Crystal, Symmetry, Method, Remark, Calculated E_g [eV]
Tb7CoI12, R-3, hybrid DFT (HSE06), 4f levels left out, 0.6
MnCuCsSe2, "Cmme, orthorhombic", hybrid DFT (HSE06), -, 2.9